Calculated properties

Within RPBE, CO adsorbed on bare Ag(111) (coverage 0.87 per nm², intact) (remark: the same calculation in r2SCAN+rVV10 missed its lab check) is found to have an adsorption energy E_ads (negative = exothermic) of 0.04 eV. Within r²SCAN+rVV10//rev-vdW-DF2, CO adsorbed on the Si-terminated NiSi2(111) surface precovered with 10.4 Si atoms/nm² (1.15 nm² cell) (remark: the same calculation in rev-vdW-DF2 missed its lab check on clean surfaces) is found to have an E_ads (negative if bound) of -0.20 eV. 1,3-cyclohexadiene adsorbed on Ir(100) (chd: 1,3-cyclohexadiene) was studied in r²SCAN+rVV10//rev-vdW-DF2 (remark: the same calculation in rev-vdW-DF2 missed its lab check), where its E_ads (negative if bound) equals -3.40 eV and its E_form using CH4 gas and H2 gas as references equals 4.00 eV. Within rev-vdW-DF2, H2O on the (110) surface of molybdenum precovered with 6.2 iodine atoms per nm² (1.12 nm² cell) (remark: this method missed its lab check on clean surfaces) is found to have an E_ads (negative if bound) of -0.51 eV and a shift in adsorption energy vs. the clean surface (positive if weaker) of 0.17 eV. Within ωB97M-V//r²SCAN+rVV10, HNMe2 adsorbed on bare Si(111), with adatoms and rest atoms (2×2) (coverage 0.65 per nm², intact) (remark: the same calculation in r2SCAN+rVV10 missed its lab check) is found to have an adsorption energy E_ads (negative = exothermic) of -1.55 eV. Within rev-vdW-DF2, Co(Me-amd)2 adsorbed on Co/Si-terminated CoSi(100) precovered with 3.8 I per nm² (1.56 nm² cell, Me-amd: N,N'-dimethylacetamidinate) (remark: this method missed its lab check on clean surfaces; the search may have missed a lower arrangement of the layer) is found to have an E_ads (negative if bound) of -4.78 eV and a shift in adsorption energy vs. the clean surface (positive if weaker) of 0.07 eV. SiHMe3 adsorbed on amorphous Al2O3 with 7.2 F per nm² (coverage 0.90 per nm², intact) was studied in HSE06-D3//r²SCAN+rVV10 (remark: not checked against measurements; one small patch, and a learned potential made the glass; the surface is metastable, as it has a lower form), where its adsorption energy E_ads (negative = exothermic) equals -1.00 eV. Al(N(CH3)2)3 adsorbed on Al/Ni-terminated NiAl(110) precovered with 3.0 CH2CHCH2 per nm² (1.64 nm² cell) was studied in r²SCAN+rVV10//rev-vdW-DF2 (remark: the same calculation in rev-vdW-DF2 missed its lab check on clean surfaces; the layer rearranges into a higher form than its reference, and a lower one may exist), where its E_ads (negative if bound) equals -1.62 eV and its shift in adsorption energy vs. the clean surface (positive if weaker) equals 1.14 eV. Within optB88-vdW//rev-vdW-DF2, atomic Cl adsorbed on Si-terminated CoSi2(111) precovered with 1.3 iPr-amd per nm² (1.49 nm² cell, iPr-amd: N,N'-diisopropylacetamidinate) (remark: the same calculation in rev-vdW-DF2 missed its lab check on clean surfaces) is found to have an E_ads (negative if bound) of -3.41 eV. Within r²SCAN+rVV10//rev-vdW-DF2, CH3 adsorption on Al-terminated θ-phase CuAl2(001) bearing 2.2 preadsorbed 1,1,1,5,5,5-hexafluoroacetylacetonate ligands per nm² (1.83 nm² cell, hfac: hexafluoroacetylacetonate) (remark: the same calculation in rev-vdW-DF2 missed its lab check on clean surfaces; the surface itself rearranges; the layer rearranges into a lower form than its reference; the search may have missed a lower arrangement of the layer) is found to have an E_ads (negative if bound) of -2.06 eV. Within ωB97M-V//r²SCAN+rVV10, CF2 on fluorinated anatase TiO2(001) exposing 4.7 terminal F per 100 Å² (coverage 0.78 per nm², intact) (remark: not checked against measurements; distant slab atoms move, so it may depend on the cell's size; the real surface's reconstruction is left out; at best metastable, as a reacted form is lower in r2SCAN+rVV10) is found to have an adsorption energy E_ads (negative = exothermic) of -1.11 eV. Rh(MeCp)(chd) adsorbed on Rh(211) precovered with 1.7 (MeCp) per nm² (1.78 nm² cell, chd: 1,3-cyclohexadiene) was studied in r²SCAN+rVV10//rev-vdW-DF2 (remark: the same calculation in rev-vdW-DF2 missed its lab check on clean surfaces; an adsorbed state may be short-lived; the layer has a lower arrangement that the search missed; the slab's lower magnetic state isn't used), where its E_ads (negative if bound) equals -3.05 eV.